compound	space group	system	theory	remark	result
ordered Cd0.6Zn0.4S0.6Se0.4	R3m, #160	-	mBJ	-	hole effective mass mh* harmonically averaged over directions 0.482 m_e
Cs4ZrSnI12	R-3m, #166	+2.25% biaxial strain in the (11-20) plane, other dimensions held	PBE	doubtful	hole effective mass mh* harmonically averaged over directions 1.106 m_e
ScInNb2O8	P2, #3	+1.5% shear strain between [001] and [010]	PBE	doubtful	hole effective mass mh* harmonically averaged over directions 2.496 m_e
BiMnS3	C2/m, #12	-	rev-vdW-DF2	doubtful	hole effective mass mh* harmonically averaged over directions 0.745 m_e
ordered Ba0.5Sr0.5ZrO3	P4/mmm, #123	+1.5% biaxial strain in the (001) plane	PBEsol	doubtful	hole effective mass mh* harmonically averaged over directions 1.254 m_e
cubic BaZrO3	Pm-3m	+2.25% uniaxial strain along [001], other dimensions held	mBJ	doubtful	hole effective mass mh* harmonically averaged over directions 1.553 m_e
ordered Hg0.125Zn0.875Se0.125Te0.875	Pm, #6	+1% uniaxial strain along [001]	r2SCAN	-	hole effective mass mh* harmonically averaged over directions 0.267 m_e; E(ε) − E(0) 0.758 meV/atom; uniaxial stress (+ tensile, − compressive) 0.889 GPa
In5GaN6	P31m, #157	-	r²SCAN+D3(BJ)-ATM	-	hole effective mass mh* harmonically averaged over directions 0.134 m_e
scandium sesquioxide	R3m, #160	+2.4% uniaxial strain along [11-20], other dimensions held	PBEsol	-	hole effective mass mh* harmonically averaged over directions 0.969 m_e; E(ε) − E(0) 5.239 meV/atom; uniaxial stress (+ tensile, − compressive) 5.911 GPa
CdI2-type magnesium diiodide	-	+1% biaxial strain in the (0001) plane	LDA	-	hole effective mass mh* harmonically averaged over directions 0.499 m_e; E(ε) − E(0) 1.221 meV/atom; mean in-plane normal stress in the tension-positive convention 0.603 GPa
Ba3In2O6	I4/mmm, #139	-2.4% biaxial strain in the (100) plane	PBE	-	hole effective mass mh* harmonically averaged over directions 1.082 m_e; E(ε) − E(0) 7.343 meV/atom; mean in-plane normal stress in the tension-positive convention -2.950 GPa
Mg5ZnTe6	P31m, #157	on the lattice of ZnCd5Te6	r2SCAN	-	hole effective mass mh* harmonically averaged over directions 0.456 m_e
ordered Cd0.5Zn0.5Te	P-4m2, #115	-	PBE	-	hole effective mass mh* harmonically averaged over directions 0.153 m_e
WSeTe	-	atomically thin sheet, -2% biaxial strain in its plane	WC	-	hole effective mass mh* harmonically averaged over directions 0.614 m_e
Mg2TiO4	P4122	-4.5% biaxial strain in the (001) plane, other dimensions held	LDA	-	hole effective mass mh* harmonically averaged over directions 1.747 m_e; E(ε) − E(0) 53.35 meV/atom; mean in-plane normal stress in the tension-positive convention -19.79 GPa
Cu2InAlO4	C2/m	-0.5% uniaxial strain along [100]	PBEsol	doubtful	hole effective mass mh* harmonically averaged over directions 2.981 m_e; uniaxial stress (+ tensile, − compressive) -1.780 GPa
ordered PbZr0.5Ti0.5O3	Amm2, #38	-	r2SCAN	-	hole effective mass mh* harmonically averaged over directions 0.559 m_e
Ag2SiTeO6	R3, #146	-	LDA	-	hole effective mass mh* harmonically averaged over directions 1.718 m_e
CSiO4	Imm2	at 7.5 GPa	LDA	-	hole effective mass mh* harmonically averaged over directions 1.502 m_e
MnCr2O4	F-43m	on the lattice of MnAl2O4	PBEsol	doubtful	hole effective mass mh* harmonically averaged over directions 2.719 m_e
WSSe	-	sheet, +1% uniaxial strain in its plane, at right angles to a shortest lattice vector	PBEsol	-	hole effective mass mh* harmonically averaged over directions 0.421 m_e; E(ε) − E(0) 1.153 meV/atom; uniaxial stress (tension positive) 1.301 N/m
Ga2AlAs3	R3, #146	-	PBEsol	-	hole effective mass mh* harmonically averaged over directions 0.110 m_e
gallium monosulfide	-	atomically thin sheet	LDA	doubtful	hole effective mass mh* harmonically averaged over directions 3.291 m_e
InGa3S4	P3m1	-	LDA	-	hole effective mass mh* harmonically averaged over directions 0.363 m_e